DFT results

Calculations on the (110) surface of chalcopyrite CdGeAs2 [I-42d] with r2SCAN meta-GGA (remark: on (110), next to As and Cd) yield a ΔE‡_diss from H2(g) (r²SCAN) of 0.93 eV, a final-state energy for H2 dissociation onto adjacent sites (r2SCAN) of 0.69 eV and a r2SCAN saddle-point energy for H2 dissociation of 0.93 eV. Calculations on CN2Pb [Pnma, orthorhombic] with HSE06 hybrid DFT yield a theoretical minimum direct energy gap of 2.88 eV and a theoretical E_gap with SO coupling of 2.35 eV. With r2SCAN meta-GGA, we obtain for the (013) surface of TaRuP [Pnma] a surface energy per unit area of 2.3 J/m². Calculations on Mg2CdZnS4 [I-42m] with r2SCAN meta-GGA yield a heat of formation of -1.3 eV atom⁻¹. Calculations on Ca7PbSe16Sn4 [C2/m, monoclinic] with HSEsol yield a ρ_calc of 4.65 g cm⁻³ and a ΔE vs. competing phases of 49 meV atom⁻¹. Calculations on GeO32Sn3Sr24 [Pm-3m, cubic] with r2SCANh yield an atomic volume of 17 Å³/atom. Calculations on Mg2O7V2 [C2/c, monoclinic] with r2SCAN+rVV10 yield a theoretical energy band gap of 3.5 eV. With r2SCAN meta-GGA, we obtain for the Cu2In5Zr4 (100) surface [C2/m, monoclinic] an E_vac − EF of 4.3 eV.